Computed values

With r2SCAN meta-GGA, we obtain for orthorhombic Hf1 O4 Pd1 (No. 30) a mass per unit volume of 8.47 g cm⁻³, a ΔE vs. competing phases of 74 meV atom⁻¹ and an E_coh of 5.69 eV/atom.